Computed values

Within PBEsol + Boltzmann transport with a constant mean free path, monoclinic W-Al compound WAl₄ (Cm) (r2SCAN structure, axes c < a < b) (remark: not checked against measurements) is found to have a three-axis-averaged transverse orbital Δρ/ρ(0) at Bℓ = 100 T nm (ℓ the mean free path) of 1.3 %, a three-axis-averaged transverse orbital Δρ/ρ(0) at Bℓ = 1000 T nm (ℓ the mean free path) of 42 %, an orbital contribution to the longitudinal magnetoresistance at Bλ = 100 T nm, averaged over x, y and z of 0.40 % and an orbital contribution to the longitudinal magnetoresistance at Bλ = 1000 T nm, averaged over x, y and z of 12 %. Within r2SCAN ΔSCF on r2SCAN+rVV10 geometries, a surface O atom (bonded to 3 Hf; 3.9 Å below the adsorbate-free surface's top heavy atom) beside intact adsorbed Sn(NMe2)4 on a-HfO₂ (6.7 OH/nm²) (coverage 0.84 per nm²) (remark: its lab check passed, but had no case like this; one small patch, and a learned potential made the glass; at best metastable, as a reacted form is lower; a bond of the surface opens) is found to have an O 1s binding energy (referenced to the vacuum level of the adsorbate-free surface, calibrated to one measured line) of 534.28 eV, a ΔE_B(O 1s) relative to the substrate line of -0.07 eV, an initial-state component of the O 1s binding energy shift with respect to the substrate line of -0.12 eV and an O 1s final-state shift vs. the substrate line of 0.05 eV.